First-principles data

Crystal & Case & Functional & Remark & Result \\
\hline
amorphous Si$_{3}$N$_{4}$ film surface with NH$_{2}$ and NH site densities of 4.3 and 4.3 nm⁻², respectively & reaction [CH3O3S]* + Mo(CO)6 → [CH3O3S]Mo(CO)5* + CO at a full inhibitor layer of methanesulfonic acid (bound by MeSO3H + NH2* → CH3SO3* + NH3; 3.4 per nm²), 1.16 nm² cell & r2SCAN+rVV10 & one patch of a glass that a learned potential made; the slab has a lower form & reacting Mo-O distance at the transition state 2.75 angstrom; reacting Mo-C distance at the transition state 2.99 angstrom \\
non-crystalline Al$_{2}$O$_{3}$ with 7.2 surface OH groups per square nanometer & reaction MoCl5 → MoCl4* + Cl* at a full inhibitor layer of iodoethane (bound by EtI + H* → C2H5* + HI; 4.5 per nm²), less one molecule per cell,, 1.11 nm² cell & r2SCAN+rVV10 & an unconfirmed saddle; one patch of a glass that a learned potential made; the slab has a lower form & reacting Mo-O distance at the transition state 3.08 angstrom; reacting Cl-Al distance at the transition state 4.31 angstrom; reacting Mo-Cl distance at the transition state 2.23 angstrom; reacting O-Al distance at the transition state 1.74 angstrom \\
non-crystalline SiO$_{2}$ with 4.1 surface OH groups per square nanometer & reaction Mo(CO)6 → Mo(CO)5* + CO at a full inhibitor layer of butyl(dimethylamino)dimethylsilane (bound by SiMe2(nBu)(NMe2) + H* → SiC6H15* + C2H7N; 2.1 per nm²), 1.45 nm² cell & r2SCAN+rVV10 & one patch of a glass that a learned potential made; the slab has a lower form & reacting Mo-O distance at the transition state 3.47 angstrom; reacting Mo-C distance at the transition state 3.40 angstrom \\
clean W(110) & reaction MoOF4 → MoF4* + O* at a full inhibitor layer of butanethiol (bound by BuSH → C4H9* + S* + ½ H2; 2.7 per nm²), less one molecule per cell,, 1.48 nm² cell & r2SCAN+rVV10 & - & reacting Mo-O distance at the transition state 2.60 angstrom; reacting Mo-W distance at the transition state 2.81 angstrom; reacting O-W distance at the transition state 2.06 angstrom \\